DFT results

Fe2Ni3 in Cmmm; r²SCAN; average volume per atom 11.0 Å³ per atom
CdI2-type zirconium ditelluride; r²SCAN; ρ 5.89 g/cm^3; cohesive energy per atom 4.48 eV atom⁻¹; electronic DOS g(EF) 0.142 per eV per atom; vs experiment: density = 6.38 g/cm³, cohesive energy = 4.58 eV per atom (heats of formation)